With r2SCAN+rVV10, we obtain for H2O2 adsorbed on bare anatase TiO2(101) (coverage 0.86 per nm², intact) a net Bader charge of the adsorbate of 0.01 e and a vacuum level shift upon adsorption of 0.15 eV.
Calculations on rutile TiO₂ with 2 Al_Ti and 1 V_O per 8-f.u. cell (lowest-energy configuration found, (101) film epitaxially strained to MoO₂, space group P1, ideal rutile axes, single domain at 0 K and constant strain) with PBEsol (remark: the same calculation in r2SCAN+rVV10 missed its lab check; the cell is polar, so this may be a frozen ferroelectric's response; undoped rutile TiO2 comes out much too soft) yield a relative permittivity normal to the film between −1 and +1 MV/cm of 73.6, a P_ind normal to the film (E = 1 MV/cm, stiffer sense) of 6.14 μC/cm² and a stored energy density at an out-of-plane field of 1 MV/cm in the stiffer direction of 2.97 J/cm³.
Calculations on the reaction [C11H19O2]* + HfCp(NMe2)3 → NMe2* + [C11H19O2]Hf(C5H5)(NMe2)2* (HfCp(NMe2)3 = (cyclopentadienyl)tris(dimethylamido)hafnium) at a full inhibitor layer of 2,2,6,6-tetramethyl-3,5-heptanedione (enol) (bound by Hthd + OH* → C11H19O2* + H2O; 1.4 per nm²), less one molecule per cell, on amorphous SiO₂ with 4.1 OH per 100 Å² of surface (in-plane cell area 1.45 nm²) with optB88-vdW//r2SCAN+rVV10 (remark: not checked against measurements; an unconfirmed saddle; one patch of a glass that a learned potential made; the slab has a lower form) yield an apparent activation energy relative to the separated reactants of 1.63 eV and an activation barrier from the adsorbed state of 2.97 eV.
Calculations on the reaction ZrI* + F* + HI(g) → ZrI2* + HF(g) at a top Zr atom (originally bonded to already come out onto the surface, 6.4 Å from its site, and has 6 F) on fluorinated (1̄11)-oriented slab of monoclinic ZrO₂ with 18.0 × 10¹⁴ fluorine atoms per cm² (reconstructed surface, 1.33 nm² cell) with RPBE//r2SCAN+rVV10 (remark: not checked against measurements; a state may be metastable; the surface has many rebuilt forms, and lower ones may exist; the surface is metastable, as it has a lower form) yield a reaction energy for uptake of the ligand of 0.48 eV.